Calculated properties

r2SCANh run on monoclinic LaYW₂N₆ [Pc] finished: calculated minimum vertical gap between the valence and conduction bands = 1.95 eV, density ρ = 9.04 g/cc
HSE06 run on orthorhombic HgInGaTe₄ [P2₁2₁2₁] finished: calculated minimum vertical gap between the valence and conduction bands = 1.23 eV
r2SCANh run on CdZnSi2P4 [I-4] finished: calculated minimum vertical gap between the valence and conduction bands = 2.18 eV, calculated electronic band gap Eg with SOC included = 2.17 eV, density ρ = 3.71 g/cc, ΔE vs. competing phases = 13 meV atom⁻¹
r2SCAN+U run on orthorhombic Cs₂MnO₃ [Cmcm] finished: calculated minimum vertical gap between the valence and conduction bands = 0.88 eV
HSE06 run on hexagonal NaBeSb [P6₃/mmc] finished: calculated minimum vertical gap between the valence and conduction bands = 2.13 eV
HSE06 run on monoclinic Mg₅ZrTa₂N₈ [Cm] finished: calculated minimum vertical gap between the valence and conduction bands = 4.21 eV
r2SCAN+U run on W3Si2O12 [Pbcn] finished: calculated minimum vertical gap between the valence and conduction bands = 1.79 eV, calculated electronic band gap Eg with SOC included = 1.66 eV
HSE06 run on monoclinic Ba₄YBi₂TaO₁₂ [Cm] finished: calculated minimum vertical gap between the valence and conduction bands = 2.51 eV